Computed values

formula & symmetry & system & method & remark & result \\
\hline
isolated neutral Pt–Bi atom pair & - & lowest-energy state found, with respect to the isolated atoms & scalar-relativistic PBE0 & not checked against measurements; lacks spin-orbit coupling, which matters here & interaction energy (1.2 Å apart) 164.9 eV; interaction energy (1.3 Å apart) 106.9 eV; interaction energy (1.4 Å apart) 68.59 eV; interaction energy (1.5 Å apart) 43.37 eV; interaction energy (1.6 Å apart) 26.42 eV; interaction energy (1.8 Å apart) 8.156 eV \\
ZnNi₃B₂ & C2/m & r²SCAN geometry, b < c < a setting & r2SCAN & - & mean Fermi velocity 4.35 ×10⁵ m/s \\